Calculated properties

| Compound | Case | Theory | Remark | Vertical level above valence band of GaAs (charge +3 to +2) [eV] | Relaxation energy after the vertical transition (charge +3 to +2) [eV] | Vertical level above valence band of GaAs (charge +2 to +3) [eV] | Relaxation energy after the vertical transition (charge +2 to +3) [eV] | Mass-weighted displacement ΔQ between the charge states (+3/+2) [amu^½ Å] |
|---|---|---|---|---|---|---|---|---|
| near-interfacial As vacancy in the Al2O3/GaAs(001) heterostructure (Ga-terminated substrate) | depth 4.7 Å into GaAs from interface 1 (top cation-terminated GaAs(001)/Al2O3 interface), bonded to 4 Ga | hybrid DFT (HSE06) | one site in one model; a metastable level; a nearby site is lower; a lower state of another sort isn't counted; this method missed its lab check | 0.43 | 0.35 | -0.52 | 0.59 | 5.4 |